First-principles data

formula	space group	case	theory	remark	result
CS$_2$	R-3m	-	OFR2	-	m$_h$* (harmonic average over directions) 1.416 m_e
GaAlAs2	P-4m2	+5.4% shear strain between [100] and [001]	GGA-PBEsol	-	m$_h$* (harmonic average over directions) 0.151 m_e; strain-induced change in total energy 10.94 meV atom⁻¹; shearing stress 2.850 GPa
Na$_2$TeF$_6$	P-31m	33% unlike-species pairs, P-31m ordering	LDA	doubtful	m$_h$* (harmonic average over directions) 2.942 m_e
BaSrBi$_4$O$_{12}$	C2/m	(001) biaxial strain, ε = +1.6%	optPBE-vdW	doubtful	m$_h$* (harmonic average over directions) 4.230 m_e